First-principles data

[HSE06@PBE] Ge₂BiSbTe₅ [Cm], (010) surface plane, 12.1 Å thin film: electron affinity χ = 3.8 eV
[GGA-PBEsol] Ba₂S₃ (barium sulfide) [I4₁md], (110) surface plane, 4.2 Å thin film: electron affinity χ = 2.5 eV
[HSE06@PBE] Ta₂O₅ (tantalum oxide) [Pmmn], (010) surface plane, 19.5 Å thin film: electron affinity χ = 4.0 eV [observed: Ta2O5 (phase not stated): electron affinity 3.3 eV]
[HSE06+D3(BJ)] In2GaAsSb2 [Imm2], (010) surface, 6.6 Å film: electron affinity χ = 4.4 eV
[GGA-PBE] Pb3HgSeTe3 [Amm2], (010) surface, 12.1 Å film: electron affinity χ = 3.5 eV
[GGA-PBE] Al3P2As [I-4m2], (100) surface, 7.9 Å film: electron affinity χ = 4.3 eV
[PBE+D3(BJ)] WV₂MoO₁₀ (tungsten vanadium molybdenum oxide) [P4̄], freestanding sheet, 1L nanosheet: electron affinity χ = 5.5 eV
[DFT-LDA] InAlN₂ (indium aluminum nitride) [I4̄2d], (110) surface plane, 4.9 Å thin film: electron affinity χ = 4.6 eV
[r2SCAN meta-GGA] HfMoO₅ (hafnium molybdenum oxide) [Cm], (010) surface plane, 9.6 Å thin film: electron affinity χ = 5.5 eV
[r2SCAN meta-GGA] ZrSiO₄ [I4̄m2], (100) surface plane, 7.4 Å thin film: electron affinity χ = 2.3 eV
[GGA-PBEsol] In₅P₂AsSb₂ [Cm], (010) surface plane, 4.4 Å thin film: electron affinity χ = 3.6 eV
[PW91] rhombohedral LaOF [R-3m], (0001) surface, 13.4 Å film: electron affinity χ = 1.6 eV